Computed values

Task: estimate the DFT-PBEsol result for PuRu2Si2 (100) in I4/mmm (6.1 Å thick).
Answer: surface energy per unit area 2.30 J/m²

Q: What does DFT-PBEsol give for NSc2Y (11-20) in R-3m (6.5 Å thick)?
A: The vacuum work function is 3.10 eV.

Task: estimate the DFT-HSE06 result for Pt3RhV2 (110) in Pmm2 (4.4 Å thick).
Answer: vacuum work function 5.01 eV

Q: What does PBEsol+D3(BJ) give for Sr3NBi in P63/mmc (remark: doubtful: it includes the strain energy of another functional's geometry)?
A: The E_f is -1.19 eV/atom.

Q: What does DFT-r2SCAN give for Y4Cd4Al3Ga in Imm2?
A: The V/N is 22.7 Å³ per atom.

Task: estimate the DFT-HSE06 result for Ga substituting for Be (next to 4 Te) in Be2Hg2STe3 in Pmm2 (1-in-8 replacement).
Answer: calculated widest band gap in the vicinity of the Fermi level 0.623 eV and calculated highest occupied to lowest unoccupied eigenvalue gap 0.000 eV

Q: What does DFT (LDA) give for BrClCs2F12 in R-3?
A: The directionally averaged hole effective mass (harmonic mean) is 3.247 m_e and the excess enthalpy over a mechanical mixture of R-3 CsClF6 and R-3 CsBrF6 is 0.857 meV atom⁻¹.

Task: estimate the DFT-PBEsol result for HfPd6Ti2Zr3 in Cmmm.
Answer: V/N 17.1 Å³ per atom

Q: What does DFT-PBEsol give for Au2Ga2HfLa (11-20) in P-6m2 (8.9 Å thick)?
A: The electronic DOS in a window of about ±0.2 eV centered on the Fermi energy is 0.885 states/eV per atom.

Task: estimate the optPBE-vdW result for Sn substituting for Al (next to 6 Al and 6 Cu) in Al4Cu3 in R-3m (25% Sn doping).
Answer: electronic DOS in a window of about ±0.4 eV centered on the Fermi energy 0.322 states/eV per atom

Q: What does PET-OMat-S (machine-learned potential) give for Al2AuGaLa in Imm2?
A: The B0 is 81 GPa.

Q: What does DFT-PBEsol give for a neutral Au interstitial in AuGe2Zr in C2/m (supercell size: 32 atoms, reference: pure elements)?
A: The formation energy E_f is 1.61 eV.

Task: estimate the PET-OMAD-S (machine-learned potential) result for LiSrBi in P4/nmm.
Answer: V/N 28.5 Å³ per atom

Task: estimate the TPSS result for InScSe3Zn (010) in P21/m (7.8 Å thick).
Answer: electron affinity (EA) 3.48 eV

Task: estimate the DFT-HSE06 result for a neutral Cs antisite on the K site in Cd2CsKP2 in P-3m1 (supercell size: 24 atoms).
Answer: calculated widest band gap in the vicinity of the Fermi level 1.090 eV and calculated highest occupied to lowest unoccupied eigenvalue gap 1.090 eV

Task: estimate the DFT-HSE06 result for Pt substituting for Ni (next to 12 Ni) in CrNi3 in P4/mmm (1-in-27 replacement).
Answer: energy of substitution -0.61 eV

Task: estimate the N12 result for AlAsInSb (11-20) in P3m1 (8.6 Å thick) (remark: doubtful: it includes the strain energy of another functional's geometry).
Answer: surface energy per unit area 0.42 J/m²

Q: What does PET-OMat-S (machine-learned potential) give for Co2Ge4Ni2Ti3Zr in Pm?
A: The Hill-averaged shear modulus GH is 73.52 GPa, the VRH Young's modulus is 190.0 GPa, the maximum zone-centre vibrational frequency of the computational cell is 296.3 cm⁻¹, the excess enthalpy over a mechanical mixture of Pmc21 Zr2CoNiGe2 and Pmc21 Ti2CoNiGe2 is 10.18 meV atom⁻¹, the Poisson's ratio from the Hill-averaged bulk and shear moduli is 0.292 and the longitudinal acoustic velocity (polycrystalline average) is 5.856 km s⁻¹.

Task: estimate the r2SCAN+D3(BJ)-ATM result for a free-standing 2D crystal of S2Zr in R-3m (number of layers: 4).
Answer: cleavage energy 0.26 J/m²

Q: What does DFT-HSE06 give for a neutral vacancy on the Ge sublattice (next to 5 Ge, 3 Mo and 2 W) in Ge4MoW in Cmmm (supercell size: 36 atoms)?
A: The electronic DOS in a window of about ±0.4 eV centered on the Fermi energy is 0.294 states/eV per atom.

Task: estimate the DFT (LDA) result for Zr2Ag2InSn3 in Fmmm (remark: doubtful: it includes the strain energy of another functional's geometry).
Answer: E_f -0.31 eV/atom

Task: estimate the AM05 result for a neutral Cu vacancy in Ti2Ni3Cu in P-3m1 (36-atom cell).
Answer: electronic DOS in a window of about ±0.4 eV centered on the Fermi energy 0.904 states/eV per atom

Q: What does DFT-HSE06 give for Ag substituting for Al in AlTi3 in P63/mmc (1-in-6 replacement)?
A: The calculated highest occupied to lowest unoccupied eigenvalue gap is 0.000 eV.

Q: What does DFT-r2SCAN give for Si substituting for Ga in As3GaIn2 in P21 (1-in-4 replacement)?
A: The lattice constant a is 6.011 angstrom, the b lattice parameter is 5.979 angstrom, the c lattice constant is 9.368 angstrom, the avg. dopant–NN distance (4 neighbors) is 2.409 angstrom and the volumetric strain based on volume per atom is 0.684 %.